DFT results

B20 RuGe (P213) by PBEsol → magnetic moment 0.00 μB/atom
monoclinic Ag2PO3F (C2/c, no. 15) by r²SCAN → magnetic moment 0.00 μB/atom
MnUO4 (Cmmm) by HSE06 (remark: the magnetic order is undecided) → magnetic moment 0.83 μB/atom
β-Si3N4 by r2SCAN+rVV10 → magnetic moment 0.00 μB/atom
Zr3Se4 (Cmmm) by r²SCAN → magnetic moment 0.00 μB/atom
orthorhombic CdZnMnTe3 (Imm2, no. 44) by HSE06 → magnetic moment 0.00 μB/atom
orthorhombic Mg2Cu (Fddd, no. 70) by r²SCAN → magnetic moment 0.00 μB/atom
cubic LiZnSb by r2SCANh → magnetic moment 0.00 μB/atom